Computed values

bare W(110) vs. amorphous Si₃N₄, NH₂ and NH densities 4.3 and 4.3 nm⁻², initial uptake of MoCl5 after the inhibitor 3-hexyne (100 Pa; a layer with a one-molecule gap in each cell wherever it stays), precursor pressure at the surface 10 Pa
functional: transition-state theory on rev-vdW-DF2//r2SCAN+rVV10 (no better than guessing on published processes)
remark: this method missed its lab check on sticking probabilities; first steps on ideal surfaces, not a film's selectivity; one patch of a glass that a learned potential made; the limits are for a further step that takes 1 s or no time; the slab has a lower form; this approach missed its lab check on selectivity; uptake on Si3N4 may be too high; uptake on W(110) may be too high
log10 uptake-rate ratio, W(110) over Si₃N₄, at 550 °C (lower bound): 0.4
upper bound on log10 of the uptake-rate ratio, W(110) to Si₃N₄, at 550 °C: 1.4